First-principles data

[AM05] PdPt3Ge4 in Pm, monoclinic: DOS near EF (about ±0.4 eV) = 0.270 states/eV per atom
[DFT (LDA)] Nb5TaN6 in P-62m, hexagonal: DOS near EF (about ±0.4 eV) = 0.203 states/eV per atom
[r²SCAN+SOC] ScLuLa6 in Pmm2, orthorhombic, 1 + 1 superlattice: DOS near EF (about ±0.4 eV) = 1.555 states/eV per atom
[DFT-PBEsol] GaPtHf2 in Pmmm, orthorhombic: DOS near EF (about ±0.4 eV) = 0.826 states/eV per atom
[DFT-PBEsol] AlCuPtAg in P4/mmm, tetragonal, 2 + 2 superlattice (remark: doubtful: the k-mesh, or the interpolation on it, may be too coarse): DOS near EF (about ±0.4 eV) = 0.275 states/eV per atom
[DFT-PBEsol] ZnCoRuGe in F-43m, cubic: DOS near EF (about ±0.4 eV) = 0.487 states/eV per atom
[DFT-PBEsol] fcc gold (remark: doubtful): DOS near EF (about ±0.4 eV) = 0.283 states/eV per atom
[PW91] AlCuNi in P3m1, trigonal: DOS near EF (about ±0.4 eV) = 0.601 states/eV per atom
[DFT-PBE] WMoGe2Si2 in P4mm, tetragonal, 1 + 1 superlattice: DOS near EF (about ±0.4 eV) = 0.203 states/eV per atom
[DFT-PBEsol] Zn2NiGaSb2 in P-4m2, tetragonal, 2 + 2 superlattice: DOS near EF (about ±0.4 eV) = 0.390 states/eV per atom
[DFT-PBE] Ni2GeSi in P2_1, monoclinic: DOS near EF (about ±0.4 eV) = 0.442 states/eV per atom
[r²SCAN+rVV10] TiMoSe4 in P-6m2: DOS near EF (about ±0.4 eV) = 0.225 states/eV per atom
[DFT (r2SCAN)] CeYCu2Zn2P4 in Pm, 1 + 1 superlattice: DOS near EF (about ±0.4 eV) = 0.529 states/eV per atom, spin polarization near the Fermi level = 83.63 %, largest single-site spin moment (m_max) = 0.725 μB
[DFT (LDA)] CoRhRuTi in Pmmm, orthorhombic: DOS near EF (about ±0.4 eV) = 1.155 states/eV per atom
[DFT-PBE] hafnium(III) nitride (HfN) in P6_3/mmc, hexagonal: DOS near EF (about ±0.4 eV) = 0.264 states/eV per atom
[WC] ZrHfCN in Pm, monoclinic, 2 + 2 superlattice (remark: doubtful: the k-mesh, or the interpolation on it, may be too coarse): DOS near EF (about ±0.4 eV) = 0.267 states/eV per atom
[WC] Nb2CO in R-3m, rhombohedral: DOS near EF (about ±0.4 eV) = 0.345 states/eV per atom
[revPBE] Ni2RuPtGe4 in Pm, monoclinic: DOS near EF (about ±0.4 eV) = 0.438 states/eV per atom
[LDA (VWN)] cubic Laves phase Co2Hf: DOS near EF (about ±0.4 eV) = 1.365 states/eV per atom, spin polarization near the Fermi level = -13.66 %, largest single-site spin moment (m_max) = 0.301 μB
[revPBE] NbTaPSbS2 in Cm, monoclinic, 1 + 1 superlattice (remark: doubtful: the average over energy may be far from the value at the Fermi level itself, and can even change the other way): DOS near EF (about ±0.4 eV) = 0.390 states/eV per atom
[DFT-PBEsol] SnInAu3Ag3 in P-6m2, hexagonal, 3 + 3 superlattice (remark: doubtful: the average over energy may be far from the value at the Fermi level itself, and can even change the other way): DOS near EF (about ±0.4 eV) = 0.295 states/eV per atom
[DFT-PBEsol] Co2PdPtNi2 in P3m1, 1 + 1 superlattice: DOS near EF (about ±0.4 eV) = 1.185 states/eV per atom, spin polarization near the Fermi level = -64.76 %, largest single-site spin moment (m_max) = 1.867 μB
[DFT-PBE] Ni4GaGeAl2 in P4/mmm, tetragonal, 2 + 2 superlattice: DOS near EF (about ±0.4 eV) = 0.391 states/eV per atom
[DFT-PBEsol] SbAlNAs in P3m1, trigonal (remark: doubtful): DOS near EF (about ±0.4 eV) = 0.131 states/eV per atom
[DFT (LDA)] NbTaSb4 in P2/m, monoclinic, 1 + 1 superlattice: DOS near EF (about ±0.4 eV) = 0.229 states/eV per atom
[DFT-PBE] Ni2BC in Pbcm, orthorhombic, 2 + 2 superlattice: DOS near EF (about ±0.4 eV) = 0.459 states/eV per atom
[DFT-PBEsol] Cu2PtNiCo4 in P2/m, monoclinic, 1 + 1 superlattice: DOS near EF (about ±0.4 eV) = 1.208 states/eV per atom, spin polarization near the Fermi level = -66.32 %, largest single-site spin moment (m_max) = 1.707 μB
[optB88-vdW] LaYGe4 in P6/mmm, 2 + 2 superlattice: DOS near EF (about ±0.4 eV) = 0.522 states/eV per atom
[revPBE] Ni2PtRuSi2Ge2 in Pm, monoclinic, 1 + 1 superlattice (remark: doubtful: it relaxed to a cell whose proportions differ from the given one's by over 8%): DOS near EF (about ±0.4 eV) = 0.365 states/eV per atom
[DFT (LDA)] In3AlPNSb2 in Pmm2, 1 + 1 superlattice: DOS near EF (about ±0.4 eV) = 0.291 states/eV per atom
[DFT-PBE] Ba2TiRuO6 in P4/mmm: DOS near EF (about ±0.4 eV) = 0.349 states/eV per atom
[optB86b-vdW] Ag3Al3Li2 in Pmmn, orthorhombic, 2 + 2 superlattice: DOS near EF (about ±0.4 eV) = 0.287 states/eV per atom